DFT results

crystal; space group; functional; B_0 [GPa]
Y8C3NSe4; R-3m; r2SCAN; 107
MgCo2Al3; P4/mmm; r2SCAN; 107
TiRh4Zn3; P4/mmm; r2SCAN; 204
tungsten(VI) oxide; P21/c; r2SCAN; 71
Ca5Pt2Sn; I4/mcm; r2SCAN; 43
ScZrPdPt; F-43m; r2SCAN; 141
Sc2CoB6; Pbam; r2SCAN; 206
Y2SnTe4; C2/m; r2SCAN+rVV10; 35